Ge2SiC [P3m1], neutral Si self-interstitial, 36-atom cell; r2SCAN; density of states within about 0.4 eV of the Fermi level: 0.175 states/eV per atom
FeCl2 [P42/mnm], (100) surface, 11.9 Å film; PBE (remark: not the ground state); mean distance to the nearest neighbour: 2.368 Å; distance between the film's outermost nuclei: 11.94 Å; shortest distance between two atoms: 2.362 Å